DFT (PBEsol) gives the intermetallic CoCuAl2 (110) surface [P4/mmm] (4.0 Å thick film) (remark: doubtful) a spin polarisation near the Fermi level of -42.44 %.

DFT (PBEsol) predicts that the (111) surface of bcc Fe [Im-3m] (4.0 Å film) has a spin polarisation near the Fermi level of -8.41 % and a largest spin moment on one atom of 2.783 μB.

DFT (PBEsol) gives the intermetallic Fe3Co2Ni (110) surface [P4/mmm] (4.1 Å thick film) (remark: doubtful) a spin polarisation near the Fermi level of -50.99 %.

PBE+rVV10L gives the (001) surface plane of NbCrP (niobium chromium phosphide) [Pnma] (3.7 Å thick film) (remark: doubtful: differences from other cells or methods may come from unequal k-meshes, smearings or other settings) a spin polarisation near the Fermi level of -19.36 %.

r2SCAN meta-GGA predicts that the intermetallic NiAg (11-20) surface [P-6m2] (6.7 Å thick film) has a spin polarisation near the Fermi level of -63.72 %.

DFT (PBEsol) gives the (100) surface plane of FeBiI (iron bismuth iodide) [Pmn21] (9.3 Å thick film) a spin polarisation near the Fermi level of -31.16 % and a largest spin moment on one atom of 2.246 μB.

DFT (PBEsol) gives a (111) film of Ni3Fe (about 8 Å thick, with Co for the outermost Ni) (remark: doubtful) a spin polarisation near the Fermi level of -68.89 %.

revPBE gives an indium substitutional on chromium in rutile CrO2 [P42/mnm] (substituted fraction x = 1/8) (remark: doubtful: the average over energy may be far from the value at the Fermi level itself, and can even change the other way) a spin polarisation near the Fermi level of 99.37 %.

DFT (PBEsol) gives a niobium substitutional on chromium in HfCr3N4 (hafnium chromium nitride) [Pm-3m] (substituted fraction x = 1/12) (remark: not the ground state) a spin polarisation near the Fermi level of 30.11 % and a largest spin moment on one atom of 2.310 μB.

DFT (PBE) gives intermetallic Mn3Ir2Al3 [P-6m2] (remark: doubtful: the average over energy may be far from the value at the Fermi level itself, and can even change the other way) a spin polarisation near the Fermi level of -15.15 %.

DFT-LDA predicts that MnPdGe (manganese palladium germanide) [P-62m] has a spin polarisation near the Fermi level of -40.23 % and a largest spin moment on one atom of 3.108 μB.

DFT-LDA gives PtPd2Ni [R3m] a spin polarisation near the Fermi level of -23.57 % and a largest spin moment on one atom of 0.709 μB.

DFT (PBEsol) gives intermetallic Fe3Co2 [Fmmm] a spin polarisation near the Fermi level of -36.10 % and a largest spin moment on one atom of 2.395 μB.

DFT (PBEsol) gives CoCuAl [F-43m] (remark: doubtful) a spin polarisation near the Fermi level of -48.89 %.

vdW-DF-C09 predicts that a nanosheet of AlSe2Te2V [Pm] (1 monolayer) (remark: doubtful) has a spin polarisation near the Fermi level of 52.37 %.

RPBE gives the (11-20) surface of L11 NiCu [R-3m] (8.6 Å film) (remark: doubtful) a spin polarisation near the Fermi level of -53.91 %.

DFT (PBE) predicts that the L10 FeNi (110) surface (8.9 Å thick film) (remark: doubtful) has a spin polarisation near the Fermi level of -60.57 %.

DFT (PBE) predicts that a chromium substitutional on iron in CsCl-type CoFe (substituted fraction x = 1/16) has a spin polarisation near the Fermi level of -35.85 %, a net spin moment of the cell of 72.46 μB and a largest spin moment on one atom of 2.839 μB.

DFT (PBEsol) predicts that intermetallic Fe3Ni2 [C2/m] (remark: doubtful) has a spin polarisation near the Fermi level of -43.38 %.

DFT-LDA gives a silver substitutional on palladium in intermetallic PdNi3 [P4/mmm] (x_Ag = 25%) (remark: doubtful: the average over energy may be far from the value at the Fermi level itself, and can even change the other way) a spin polarisation near the Fermi level of -62.00 %.

r2SCAN meta-GGA predicts that the (110) surface of FePt2Hg [P4/mmm] (8.1 Å film) (remark: doubtful) has a spin polarisation near the Fermi level of -60.49 %.

DFT (PBEsol) predicts that AsFe4Li4P2Sb [I4mm] has a spin polarisation near the Fermi level of -21.96 %, a largest spin moment on one atom of 0.258 μB and an energy of mixing from Li2Fe2PAs and Li2Fe2PSb in the P4mm structure of 6.271 meV/atom.

DFT (PBE) gives a slab cut parallel to the (111) plane of intermetallic AlCu3 (approx. thickness 8 Å, Fe instead of the outermost Al) a spin polarisation near the Fermi level of -39.75 % and a largest spin moment on one atom of 2.891 μB.

DFT (PBE) predicts that the intermetallic IrCo4 (001) surface [C2/m] (5.4 Å thick film) has a spin polarisation near the Fermi level of -45.08 % and a largest spin moment on one atom of 1.814 μB.